First-principles data

crystal, system, functional, remark, reaction Gibbs energy at 25 °C and 1 bar partial pressure of each gas [eV], reaction Gibbs energy at 400 °C and 1 bar partial pressure of each gas [eV], reaction Gibbs energy at 900 °C and 1 bar partial pressure of each gas [eV]
amorphous Ga2O3, "reaction Ga-O + HF → Ga-F + H-O of one molecule with one Ga-O bond, at one 1.9 Å bond picked as typical, with the attacked Ga bonded to 4 O, and the leaving O to 3 Ga at angles of 101° and 137° to the bond", r2SCAN+rVV10, this method missed its lab check on reaction energies; a learned potential made the glass; other bonds change too; the search is unsure in glasses with a metal; the molecule falls apart with no barrier; includes a lasting rearrangement of the glass, 0.21, 0.82, 1.61
amorphous silicon oxycarbide with 9% C and no H (modelled as Si42C10O64), "reaction Si-C + HCl → Si-Cl + H-C of one molecule with one Si-C bond, at one 1.88 Å bond picked for a low transition state, with the attacked Si bonded to 2 O and 2 C, and the leaving C to 4 Si at angles of 87°, 109° and 139° to the bond", r2SCAN+rVV10, this method missed its lab check on reaction energies; the glass is a bond-switching model, 1.41, 2.02, 2.81
La2Hf2O7 glass, "reaction Hf-O + NH3 → Hf-NH2 + H-O of one molecule with one Hf-O bond, at one 1.99 Å bond picked for a low product, with the attacked Hf bonded to 5 O, and the leaving O to 2 Hf and 2 La at angles of 95°, 124° and 127° to the bond", r2SCAN+rVV10, this method missed its lab check on reaction energies; a learned potential made the glass; other bonds change too; the search is unsure in glasses with a metal; the attacked bond doesn't fully break, 0.51, 1.16, 1.99
amorphous Na2Si2O5, "reaction Si-O + HF → Si-F + H-O of one molecule with one Si-O bond, at one 1.57 Å bond picked for a low transition state, with the attacked Si bonded to 4 O, and the leaving O to 1 Si and 3 Na at angles of 94°, 99° and 127° to the bond", r2SCAN+rVV10, this method missed its lab check on reaction energies; a learned potential made the glass; other bonds change too; the search is unsure in glasses with a metal; the attacked bond doesn't fully break, -0.66, -0.07, 0.69